Calculated properties

| crystal | space group | method | result |
|---|---|---|---|
| Ce5SrP6 | C2/m | r2SCAN+rVV10 | average Bader volume of Sr 18.6 Å^3; average Bader volume of Ce 21.0 Å^3; average Bader volume of P 31.5 Å^3 |
| MoCs2BrCl5 | I4mm | r2SCAN+U+rVV10 | energy above the convex hull 1 meV per atom; ρ 3.76 g cm⁻³ |